Computed values

According to r²SCAN, CdS5SeZn5 [Cm, monoclinic] has an a of 17.01 Å, a lattice constant b of 3.879 Å and a unit-cell parameter c of 7.828 Å.
According to rMS-RPBEl, Se on the N site in CuBC4N4 (copper(I) tetracyanoborate) [P-43m, cubic] (sublattice concentration 1/16) has a total magnetic moment per cell of 1 Bohr magnetons and a maximum local spin moment of 0.400 Bohr magnetons.
According to HSE06, AgAlAuHgSc4 [C2/m, monoclinic] has an E_f of -0.6 eV per atom.
At the HSE12s level, Al6Cu3Mn (11-20) [P3m1, trigonal] (6.1 Å thick film) shows a maximum local spin moment of 4.365 Bohr magnetons.